{"formula": "SiBrN(CH3)2* dissociation to SiN(CH3)2* + Br* over the hexagonal MoSi2(10-11) surface with Si termination", "xc": "harmonic transition-state theory on optB88-vdW//rev-vdW-DF2", "remark": "the same calculation in rev-vdW-DF2 missed its lab check on barriers; the surface itself rearranges", "log10 of the site-normalized backward rate constant in s⁻¹ at unit coverages, 300 °C": 4.7}
{"formula": "the reaction SiHBr3* → SiBr3* + H* on Si-terminated C54-TiSi2(111)", "xc": "harmonic transition-state theory on RPBE//rev-vdW-DF2", "remark": "no saddle, as the path falls straight to the products", "log10 of the site-normalized backward rate constant in s⁻¹ at unit coverages, 300 °C": 6.8, "log10 of the probability of reaction per surface impingement from the gas at 300 °C": -8.4}
{"formula": "the reaction AlFI2* → AlFI* + I* on Al/Co-terminated CoAl(110)", "xc": "harmonic transition-state theory on optB88-vdW//rev-vdW-DF2", "remark": "the same calculation in rev-vdW-DF2 missed its lab check on barriers; a bond is so stretched that an adsorbate may be little more than its pieces", "log10 of the site-normalized backward rate constant in s⁻¹ at unit coverages, 300 °C": 7.5}
{"formula": "elementary step cyclo[C(CH2CH3)CH2CH2CH2CH2CH]* → cyclo[C(CH2CH3)CH2CH2CH2CHCH]* + H* on the Mo(110) surface", "xc": "harmonic transition-state theory on RPBE//rev-vdW-DF2", "log10 of the site-normalized backward rate constant in s⁻¹ at unit coverages, 300 °C": 7.4, "log10 of the probability of reaction per surface impingement from the gas at 300 °C": -8.6}
{"formula": "SiH2F2* dissociation to SiHF2* + H* at the (0001) surface of ruthenium", "xc": "harmonic transition-state theory on rev-vdW-DF2", "remark": "this method missed its lab check on barriers; it probably has a faster way to split; no saddle was found on the path; a reactant or product has no intact minimum", "log10 of the site-normalized backward rate constant in s⁻¹ at unit coverages, 300 °C": -6.5}
{"formula": "surface reaction CH3N* → CH2N* + H* on the Si-terminated PtSi(011) surface (axes b < a < c)", "xc": "harmonic transition-state theory on rev-vdW-DF2", "remark": "this method missed its lab check on barriers", "log10 of the site-normalized backward rate constant in s⁻¹ at unit coverages, 300 °C": 4.7}
{"formula": "surface reaction Zn(C2H5)(ads) + RhF6(ads) → Zn(C2H5)F(ads) + RhF5(ads) on Rh(111)", "xc": "harmonic transition-state theory on r²SCAN+rVV10//rev-vdW-DF2", "remark": "the same calculation in rev-vdW-DF2 missed its lab check on barriers; the saddle is only one stage's, and another may be higher; a lower minimum than the products' lies just after the saddle; DFT didn't follow the whole path; the slab's lower magnetic state isn't used", "log10 of the site-normalized backward rate constant in s⁻¹ at unit coverages, 300 °C": -2.6}
{"formula": "the reaction CH3CH2OH* + F* → CH3CH2O* + HF* on Ir(111)", "xc": "harmonic transition-state theory on rev-vdW-DF2", "remark": "this method missed its lab check on barriers", "log10 of the site-normalized backward rate constant in s⁻¹ at unit coverages, 300 °C": 12.8}